monoclinic Ta2Se3(10-1) with a monoclinic Nb2Se3(10-1) overlayer by r2SCAN+rVV10 => ideal work of separation 0.667 J m-2, minimum atom–atom distance between film and substrate 2.97 angstrom, contact potential Vc 0.250 eV
hexagonal Pt2B(10-10) with a bcc Li(110) overlayer, lattice match 4 by r2SCAN+rVV10 => ideal work of separation 2.80 J m-2, minimum atom–atom distance between film and substrate 2.22 angstrom, contact potential Vc -2.20 eV
hexagonal Mo2Ga2C (space group P63/mmc) by r2SCAN => ΔHf -0.15 eV per atom
P4/mmm NbIr(101) on Pm-3m PaIr3(111) by r2SCAN+rVV10 => ideal work of separation 5.27 J m-2, minimum atom–atom distance between film and substrate 2.70 angstrom, contact potential Vc -0.0264 eV
rhombohedral KLaO2(10-14) with a monoclinic Bi2In4S9(001) overlayer by r2SCAN+rVV10 => ideal work of separation 0.734 J m-2, minimum atom–atom distance between film and substrate 2.25 angstrom, dipole-induced potential shift at the interface 1.93 eV
Ca5Ge3 on Si(001) by r2SCAN => interfacial energy per unit area (γ_int) 0.155 J m-2
Fm-3m Cu(100) on I23 Bi12GeO20(100), fit 2 by r2SCAN+rVV10 (remark: this method failed a lab check: work of separation) => ideal work of separation 1.05 J m-2
trigonal SrMg2As2(0001)/cubic GaAs(110) by r2SCAN+rVV10 with HSE06 band edges => hole barrier from SrMg2As2 into GaAs -0.565 eV, electron barrier from GaAs into SrMg2As2 -0.0123 eV
cubic TiPtGe(100)/cubic BaZrO3(100), lattice match 2 by r2SCAN+rVV10 with HSE06 band edges => hole barrier from TiPtGe into BaZrO3 4.01 eV, electron barrier from BaZrO3 into TiPtGe 0.833 eV
tetragonal LaCuOSe(100) contacted by hexagonal NdGa2(10-12) by r2SCAN+rVV10 with HSE06 band edges (remark: this method failed a lab check: a barrier's change between two metals on one substrate; 4f levels left out) => electron Schottky barrier 1.04 eV, hole Schottky barrier 1.58 eV
orthorhombic Cu3Sn(100) with a fcc Cu(110) overlayer by r2SCAN+rVV10 => ideal work of separation 2.71 J m-2, minimum atom–atom distance between film and substrate 2.41 angstrom, contact potential Vc -0.157 eV
orthorhombic Er2AlSi3 (space group Pnma) by r2SCAN => ρ_calc 6.32 g/cm^3, energy above the convex hull of competing phases 24 meV/atom, density of states at the Fermi energy 0.57 per eV per atom
AgMg(110) on LaAlO3(10−10) (rhombohedral perovskite structure) by r2SCAN+rVV10 => interfacial separation 1.78 angstrom
cubic In2O3(110) with a cubic NiAl(110) overlayer by r2SCAN+rVV10 (remark: this method failed a lab check: work of separation) => ideal work of separation 2.15 J m-2
monolayer MoSi2N4 in contact with Nb(100) by r2SCAN+rVV10 => rigid work of separation 0.769 J m-2, interfacial spacing 2.52 angstrom, work function Φ of the contact 3.65 eV, vacuum level (VL) shift due to the added sheet -0.240 eV
P63/mmc Lu(0001) on Fm-3m TiC(100) by r2SCAN+rVV10 => ideal work of separation 3.19 J m-2, minimum atom–atom distance between film and substrate 2.35 angstrom, contact potential Vc -1.08 eV
rock-salt MgO(100) with a rhombohedral RbLaS2(10-14) overlayer by r2SCAN+rVV10 => ideal work of separation 0.525 J m-2, minimum atom–atom distance between film and substrate 2.55 angstrom, dipole-induced potential shift at the interface 0.116 eV
film of Pt(111) on scheelite-structured BaWO4(001) by r2SCAN+rVV10 (remark: this method failed a lab check: a work of adhesion's change between two substrates) => ideal work of separation 0.730 J m-2, interfacial work of adhesion (bounded above by 2γ of the metal) 0.729 J m-2, contact angle 131 °
cubic CaO(100) with a cubic PbSe(100) overlayer, lattice match 2 by r2SCAN+rVV10 => ideal work of separation 0.507 J m-2, minimum atom–atom distance between film and substrate 2.49 angstrom, dipole-induced potential shift at the interface 1.20 eV
Ge0.03125Si0.96875/Ge0.625Si0.375 heterojunction (substrate: Si0.5Ge0.5(001)) by HSE06 + SOC => electron barrier from Ge0.03125Si0.96875 into Ge0.625Si0.375 0.519 eV, hole barrier from Ge0.03125Si0.96875 into Ge0.625Si0.375 -0.385 eV, theoretical band gap Eg of Ge0.03125Si0.96875 0.801 eV, theoretical band gap Eg of Ge0.625Si0.375 0.936 eV
film of Pb(111) on Al-terminated 312 MAX-structured Ti3AlC2(0001) by r2SCAN+rVV10 => ideal work of separation 1.31 J m-2, interfacial work of adhesion (bounded above by 2γ of the metal) 0.931 J m-2, contact angle 0 °, interfacial separation 2.53 angstrom
rhombohedral SnGe7Te8 (space group R3m) by r2SCAN+rVV10 => net magnetic moment μ 0.00 μB/atom
cubic GeTe(100) with a cubic ScAuSn(100) overlayer by r2SCAN+rVV10 => ideal work of separation 0.962 J m-2, minimum atom–atom distance between film and substrate 2.65 angstrom, dipole-induced potential shift at the interface -0.276 eV
β-PbF2(110) with a tetragonal Na2HgO2(110) overlayer by r2SCAN+rVV10 => ideal work of separation 0.483 J m-2, minimum atom–atom distance between film and substrate 2.25 angstrom, dipole-induced potential shift at the interface -0.477 eV
fcc Cu(111) with an orthorhombic CaTi2O4(001) overlayer by r2SCAN+rVV10 => ideal work of separation 1.80 J m-2, minimum atom–atom distance between film and substrate 2.82 angstrom, contact potential Vc -2.09 eV
film of W(110) on rutile-structured ZnF2(110) by r2SCAN+rVV10 => interfacial separation 2.07 angstrom
orthorhombic Ba3P4(010) with a tetragonal ZrH2(101) overlayer by r2SCAN+rVV10 (remark: this method failed a lab check: work of separation) => ideal work of separation 0.902 J m-2
Cd0.0625Zn0.9375Se/Cd0.625Zn0.375S heterojunction (substrate: GaAs(001)) by HSE06 + SOC => electron barrier from Cd0.0625Zn0.9375Se into Cd0.625Zn0.375S -0.441 eV, hole barrier from Cd0.0625Zn0.9375Se into Cd0.625Zn0.375S 0.641 eV, theoretical band gap Eg of Cd0.0625Zn0.9375Se 2.23 eV, theoretical band gap Eg of Cd0.625Zn0.375S 2.43 eV
Ti2PSe2 in bilayer form by r2SCAN+rVV10 (remark: this method failed a lab check: work of separation) => W_sep 0.383 J m-2
1L-MoTe2/1L-InSe by HSE06 with r2SCAN's spin-orbit shift => theoretical band gap Eg of InSe 2.39 eV, theoretical band gap Eg of MoTe2 1.37 eV
film of Cu(111) on paratellurite-structured TeO2(100) by r2SCAN+rVV10 => interfacial separation 2.06 angstrom
hexagonal GaN(10-10) with a hexagonal ScAl3C3(10-14) overlayer, lattice match 4 by r2SCAN+rVV10 => ideal work of separation 2.47 J m-2, minimum atom–atom distance between film and substrate 1.57 angstrom, dipole-induced potential shift at the interface 0.00490 eV